DFT results

Task: estimate the RPBE ΔSCF on r2SCAN+rVV10 geometries result for a surface Pt atom (bonded to 9 Pt, and to Si of the adsorbate; 0.2 Å above the adsorbate-free surface's top heavy atom; one of 2 alike) beside the adsorbed product of the step SiMe3* → SiMe2* + Me* (earlier: SiMe3(NMe2) dissociates at its bond to NMe2) on pristine Pt(111) (θ = 0.94 nm⁻²) (remark: its lab check passed, but had no case like this; the program warned about the relaxation's electronic state; the product may have lower forms).
Answer: Pt 4f7/2 core-level binding energy relative to E_F (calibrated against one experimental peak) 71.34 eV and Pt 4f7/2 CLS relative to the substrate component 0.28 eV